Calculated properties

We ran DFT (PBEsol) on a (0001) surface slab of Co (roughly 8 Å in thickness, outermost Co sites occupied by Ni) and found that its WF is 5.07 eV.
We ran HSE06@PBE on a (101̄0)-oriented 2H-GeSi surface (6.8 Å thick hydrogen-passivated film) (remark: doubtful: the k-mesh, or the interpolation on it, may be too coarse) and found that its calculated band gap Eg is 1.72 eV. In experiments on Si0.5Ge0.5 (alloy, amorphous), the optical gap is 1.45 eV (film, hydrogenated a-Si,Ge:H, about 50 at.% Ge, glow discharge, Tauc plot).
We ran DFT (PBE) on tetragonal Li₂ZnCdP₂ (lithium zinc cadmium phosphide) (P4̄m2) (remark: doubtful) and found that its static k value is 18.5.
We ran PBE0@PBE on the (0 0 1) face of orthorhombic SrI₂ (strontium iodide) (Pnma) (17.0 Å thin film) and found that its calculated band gap Eg is 4.62 eV.
When Mg substituting for Ga (next to 1 As and 3 P) in InGa2PAs2 (P3m1) (1 in 8) is calculated with PET-OMat-S (machine-learned potential), the substitution energy is -0.21 eV.
When the point defect Si(Ga) (site 1 of 3) in monoclinic Ga₃AlN₄ (gallium aluminum nitride) (Pm) (1/12 substitution) is calculated with MACE-MPA-0 (machine-learned potential), the substitution energy is -1.23 eV.
We ran SevenNet-0 (machine-learned potential) on a (0 0 1)-oriented rutile-type O₂Si surface (6.7 Å thin film) and found that its surface energy is 2.68 J/m². As measured, O2Si (amorphous) has a mean surface energy of 0.259 J/m² (296 K, surface enthalpy, dried precipitated silica gel, heat of solution calorimetry).
When a neutral Zr vacancy (site 2 of 6) in YHfZr2 (P3m1) (48-atom cell) is calculated with DFT (PBE), the electronic DOS in a window of about ±0.4 eV centered on the Fermi energy is 1.162 states/eV per atom.